Computed values

PbBiTeI₃ (space group P3m1, no. 156), carriers: electrons / a thermal average over PBEsol's bands (fitted to HSE06's, with spin-orbit coupling) / HSE06 conductivity effective mass of electrons 0.413 m_e
hexagonal La₂O₃, carriers: both / a thermal average over PBEsol's bands (fitted to HSE06's) / HSE06 conductivity effective mass of electrons 1.267 m_e
KSmTe₂ (space group R-3m, no. 166), carriers: both / a thermal average over PBEsol's bands (fitted to HSE06's) / HSE06 conductivity effective mass of electrons 0.503 m_e / hole conductivity effective mass (HSE06 bands) 0.529 m_e
cubic CdO2 (space group Pa-3), carriers: electrons / a thermal average over PBEsol's bands (fitted to HSE06's) / HSE06 conductivity effective mass of electrons 2.651 m_e
RbInO₂ (space group P6₃/mmc, no. 194), carriers: electrons / a thermal average over PBEsol's bands (fitted to HSE06's) / HSE06 conductivity effective mass of electrons 0.313 m_e
6H-PbI₂ / a thermal average over PBEsol's bands (fitted to HSE06's, with spin-orbit coupling) / HSE06 conductivity effective mass of electrons 0.389 m_e
ilmenite-type CdGeO₃, carriers: electrons / a thermal average over PBEsol's bands (fitted to HSE06's) / HSE06 conductivity effective mass of electrons 0.249 m_e
CsScO₂ (space group P6₃/mmc, no. 194), carriers: electrons / a thermal average over PBEsol's bands (fitted to HSE06's) / HSE06 conductivity effective mass of electrons 0.442 m_e